Crystal & Case & Method & Remark & Result \\
\hline
ZnSe (F-43m) with Ga replacing 3.12% of the Zn atoms (6.9×10²⁰ cm⁻³) & periodically repeated neutral dopants, lattice constants fixed at the undoped r2SCAN values, no SOC & r2SCAN & not checked against measurements; its carriers are neither clearly free nor bound & magnetic moment per dopant 0.78 μB; magnetic moment on Ga 0.22 μB; magnetic moment on Ga's neighbors 0.27 μB \\
substitutionally doped 2H-MoS$_2$ (P63/mmc, Cl on S, site fraction 6.25%, N_Cl = 2.3×10²¹ cm⁻³) & layered bulk, q = 0 dopants in a periodic supercell, cell fixed at the host r2SCAN+rVV10 lattice, dopant site 3m, spin-orbit coupling not included & r2SCAN on r2SCAN+rVV10 geometries & not checked against measurements; another form is close in energy, and other methods may prefer it; its carriers are neither clearly free nor bound & magnetic moment per dopant 0.64 μB; magnetic moment on Cl 0.04 μB; magnetic moment on Cl's neighbors 0.63 μB \\
AlN (P63mc) with Ge on 1.39% of the Al sites (6.7×10²⁰ cm⁻³) & periodic array of neutral dopants, at the undoped r2SCAN lattice, no spin-orbit coupling & TASK on r2SCAN geometries & not checked against measurements & magnetic moment per dopant 1 μB; magnetic moment on Ge 0.32 μB; magnetic moment on Ge's neighbors 0.44 μB \\
InSb (F-43m) with Pb replacing 3.12% of the In atoms (4.5×10²⁰ cm⁻³) & ordered neutral dopants, r2SCAN+rVV10 lattice parameters of the pristine host, spin-orbit coupling neglected & TASK on r2SCAN geometries & not checked against measurements; its carriers are neither clearly free nor bound & magnetic moment per dopant 0.66 μB; magnetic moment on Pb 0.07 μB; magnetic moment on Pb's neighbors 0.36 μB \\
GaAlAs$_2$ (P-4m2) doped with carbon to 6.8×10²⁰ cm⁻³ (6.25% of the aluminum sites) & ordered alloy, periodically repeated neutral dopants, lattice constants fixed at the undoped r2SCAN values, no SOC & TASK on r2SCAN geometries & not checked against measurements & magnetic moment per dopant 0.96 μB; magnetic moment on C 0.16 μB; magnetic moment on C's neighbors 0.20 μB \\
2H-WS$_2$ (space group P63/mmc) with Fe replacing 4.17% of the W atoms (7.7×10²⁰ cm⁻³) & layered bulk, ordered neutral dopant array, undoped-host r2SCAN+rVV10 cell, -6m2 site, no SOC & TASK on r2SCAN+rVV10 geometries & not checked against measurements; another form is close in energy, and other methods may prefer it & magnetic moment per dopant 2 μB; magnetic moment on Fe 3.40 μB; magnetic moment on Fe's neighbors 0.37 μB \\
vanadium-doped SnO$_2$ (space group P42/mnm) with 4.17% of the tin substituted (1.1×10²¹ dopant atoms/cm³) & periodically repeated neutral dopants, lattice constants fixed at the undoped r2SCAN values, no SOC & TASK on r2SCAN geometries & not checked against measurements & magnetic moment per dopant 1 μB; magnetic moment on V 1.12 μB; magnetic moment on V's neighbors -0.22 μB \\
Zn2SnO4 (P4122) with Ce on 12.5% of the Zn sites (3.1×10²¹ cm⁻³) & periodic array of neutral dopants, site beside 4 O, at the undoped r2SCAN lattice, no spin-orbit coupling & r2SCAN & not checked against measurements & magnetic moment per dopant 1.03 μB; magnetic moment on Ce 0.89 μB; magnetic moment on Ce's neighbors -0.02 μB \\